Calculated properties

formula	system	method	remark	result
hydroxylated m-HfO₂(001) surface at a bridging OH coverage of 7.6 nm⁻²	band of the antisymmetric Hf-O stretch of O bonded to three Hf (mixed with the symmetric Hf-O stretch of OH bonded to two Hf; the 3rd highest in wavenumber of 3 such; one mode per cell) at the reacting site after the step O-H* + HfCl4 → O-HfCl3* + HCl, 1.1 nm² cell	PBEsol	the product may have lower forms	mean length of the stretching bonds 2.090 Å
otherwise H-covered Si(110)	band of the Si-H stretch of SiH bonded to three Si (2 modes per cell) beside the reacting site before the step SiH2Cl2(g) → SiH2Cl* + Cl* (at two bonded surface atoms (bare Ge and bare Ge)), 1.3 nm² cell	r2SCAN+rVV10	-	harmonic wavenumber (intensity-weighted mean) 2141 cm-1; anharmonic wavenumber (Morse estimate) 2061 cm-1; harmonic wavenumber with D in place of H 1540 cm-1
fully passivated Ge(100)-2×1 with one OH on each dimer atom along one side of the row and one H on each along the other	band of the scissor of CH2 bonded to C and N (mixed with the antisymmetric deformation of CH3 bonded to C; antisymmetric deformation of CH3 bonded to N; 3 modes per cell) at the reacting site after the step O-H* + Hf(NEtMe)4 → O-Hf(NEtMe)3* + HNEtMe, 1.3 nm² cell	PBEsol	not checked against measurements; the product may have lower forms	infrared intensity (per cell, field normal to the surface) 0.4 km/mol
bare surface of amorphous InGaZnO₄	band of the symmetric C-H stretch of CH3 bonded to two Zn (one mode per cell) at the reacting site after the step AlMe2* → AlMe* + Me* (earlier: AlMe3 monomer dissociates at its bond to Me), 1.2 nm² cell	rev-vdW-DF2	one small patch, and a learned potential made the glass; the product may have lower forms	mean length of the stretching bonds 1.106 Å
clean Ag(111) single-crystal surface	ordered monolayer of the phosphonic acid C12H27O3P (R-PO(OH)2 → RPO3* + H2, R = dodecyl)	r2SCAN+rVV10 on rev-vdW-DF2 geometries	not checked against measurements; a small difference, which magnifies errors	reaction energy per added molecule (on going from 3.47 to 3.97 per nm², negative if favourable) 0.1 eV; reaction energy per added molecule (on going from 3.97 to 4.63 per nm², negative if favourable) -0.5 eV
diamond(111), with one H on each top C atom, after adsorbing 13.7 H per nm²	0.88 nm² cell	r2SCAN+rVV10	a rebuilt layer, which a real surface needn't reach	mean Bader charge before the modification (surface C bonded to 1 H of the added atoms) 0.01 e; mean Bader charge after the modification (surface C bonded to 1 H of the added atoms) 0.02 e; mean length of the intact back bonds to C before the modification (surface C bonded to 1 H of the added atoms) 1.539 Å; mean length of the intact back bonds to C after the modification (surface C bonded to 1 H of the added atoms) 1.534 Å
an extra Ni atom in amorphous Al3O3N	mean over cells' lowest sites	r2SCAN	not checked against measurements; a learned potential made the glass	transition level above valence band (+3/+2) 0.07 eV; transition level above valence band (+2/+1) 1.40 eV; transition level above valence band (+1/0) 2.16 eV; transition level above valence band (0/-1) 3.60 eV
(101)-oriented α-cristobalite SiO₂ with 4.9 single surface silanol groups per square nanometer	etch step (*O)SiF3 + FNO(g) → *ONO + SiF4(g) (FNO breaking the last Si-O back bond; once the site has reacted with 2 HF), 1.63 nm² cell	RPBE//r2SCAN+rVV10	r2SCAN+rVV10 missed its lab check on barriers; a lower path may exist; the saddle may be that of another motion	activation barrier (from the adsorbed state) 0.97 eV; transition-state energy (relative to the separated reactants) 0.89 eV; reverse barrier (from the adsorbed products) 0.77 eV